DFT results

With r2SCAN+rVV10, we obtain for free-standing monolayer 1T-PtSe$_{2}$ with one Pt vacancy and one adsorbed V atom (at the lowest-energy site) (remark: a much deeper state that heals the lattice may be missing; at its deepest site the atom has taken the place of one Se, which it pushed off; a lower state that displaces an atom of the sheet isn't counted) an atom height above the monolayer mid-plane of 0.53 Å, an electrons lost by V according to Bader charge analysis of 1.40 e, a Hirshfeld spin moment of V of 1.48 μ_B, a total spin moment M$_{tot}$ of 1 μ_B and a distance of closest approach between V and Se atoms of 2.44 Å.
Calculations on single Pb atom on freestanding h-BN monolayer with a 21.8° tilt grain boundary of pentagon-heptagon (5-7) pairs containing N-N bonds (adsorbed from below) with r2SCAN+rVV10 (remark: this method missed its lab check) yield an atom height above the monolayer mid-plane of -2.22 Å.
Calculations on isolated Hf atom on substrate-free 1H-WSe$_{2}$ single layer with a same-side Se vacancy pair on nearest-neighbour sites of the upper face (at the transition state for crossing the sheet) with r2SCAN+rVV10 yield an atom height above the monolayer mid-plane of -2.48 Å, an electrons lost by Hf according to Bader charge analysis of 1.41 e, a Hirshfeld spin moment of Hf of 0.00 μ_B, a total spin moment M$_{tot}$ of 0.0 μ_B, a distance of closest approach between Hf and Se atoms of 2.40 Å and a distance of closest approach between Hf and W atoms of 2.69 Å.